| Crystal | System | Method | Remark | Ru 3d5/2 BE (vs. EF, one-point calibration to experiment) [eV] | Ru 3d5/2 chemical shift referenced to the substrate's own Ru 3d5/2 line [eV] |
|---|---|---|---|---|---|
| adsorbate-free Ru (0001) facet | surface Ru atom (bonded to 9 Ru, and to F of the adsorbate; level with the adsorbate-free surface's top heavy atom; one of 3 alike) beside reacted SF4 (split into F3S (on Ru) and F (on Ru)), 0.99 nm⁻² coverage | RPBE ΔSCF on r2SCAN+rVV10 geometries | its lab check passed, but had no case like this; other products may be lower | 279.73 | -0.26 |